Computed values

silica [P6$_3$22, #182] (+1.2% biaxial strain parallel to (0001)) was studied in revPBE (remark: doubtful), where its hole conductivity effective mass (directional harmonic mean) equals 1.600 m₀.
ordered Cd$_{0.5}$Zn$_{0.5}$S [P3m1, #156] (ε$_{biax}$ = +4.5% in the (0001) plane, all other strains zero) was studied in PBE, where its hole conductivity effective mass (directional harmonic mean) equals 0.354 m₀, its energy relative to the unstrained structure equals 33.25 meV atom⁻¹ and its mean in-plane stress (negative in compression) equals 4.912 GPa.
Within PBE, a sheet of NaNbCl6 (remark: doubtful) is found to have a hole conductivity effective mass (directional harmonic mean) of 3.661 m₀.
Ga$_2$AlPAs$_2$ [P3m1, #156] (+1.5% biaxial strain parallel to (11$\bar{2}$0)) was studied in r2SCAN, where its hole conductivity effective mass (directional harmonic mean) equals 0.174 m₀, its energy relative to the unstrained structure equals 5.213 meV atom⁻¹ and its mean in-plane stress (negative in compression) equals 2.489 GPa.
HfSi$_2$GeO$_8$ [P2/m, #10] was studied in LDA+U, where its hole conductivity effective mass (directional harmonic mean) equals 1.507 m₀.
GaBP$_2$ [P$\bar{4}$m2, #115] was studied in r2SCAN, where its hole conductivity effective mass (directional harmonic mean) equals 0.244 m₀.
BaCaTi2O6 [P4/mmm] (+4.5% shear strain between [110] and [001]) was studied in rev-vdW-DF2, where its hole conductivity effective mass (directional harmonic mean) equals 1.149 m₀.
MgHgZnTe3 [Cm] was studied in PBEsol, where its hole conductivity effective mass (directional harmonic mean) equals 0.162 m₀ and its relative energy vs. the P3m1 ordering with 33% heteroatomic pairs equals 0.673 meV atom⁻¹.
PbZnSeTe [P3m1, #156] was studied in mBJ, where its hole conductivity effective mass (directional harmonic mean) equals 0.450 m₀.
In$_2$AlN$_3$ [Imm2, #44] was studied in LAK (remark: doubtful), where its hole conductivity effective mass (directional harmonic mean) equals 0.376 m₀.
Within PBE, K$_6$ZnSe$_4$ [P6$_3$mc, #186] (at a pressure of 1.5 GPa) is found to have a hole conductivity effective mass (directional harmonic mean) of 1.024 m₀.
h-boron nitride (-0.5% biaxial strain parallel to (0001)) was studied in TPSS (remark: doubtful), where its hole conductivity effective mass (directional harmonic mean) equals 1.150 m₀.
Within LDA, ordered Mg$_{0.8}$Hg$_{0.2}$O [Immm, #71] (remark: doubtful) is found to have a hole conductivity effective mass (directional harmonic mean) of 2.122 m₀.
Within PBEsol, zinc-blende SiGe [F-43m] is found to have a hole conductivity effective mass (directional harmonic mean) of 0.143 m₀.
Cs$_2$SnPbCl$_6$ [P4/mmm, #123] was studied in LDA, where its hole conductivity effective mass (directional harmonic mean) equals 0.066 m₀, its Hill-averaged shear modulus G$_H$ equals 11.54 GPa, its VRH Young's modulus equals 30.67 GPa, its elastic stiffness c11 equals 71.43 GPa and its elastic stiffness c12 equals 9.32 GPa.
Within PBEsol, matlockite-type SrFBr [P4/nmm, #129] (+5.4% shear deformation between [001] and [110]) is found to have a hole conductivity effective mass (directional harmonic mean) of 1.221 m₀, an energy relative to the unstrained structure of 5.476 meV atom⁻¹ and a shear stress of 1.534 GPa.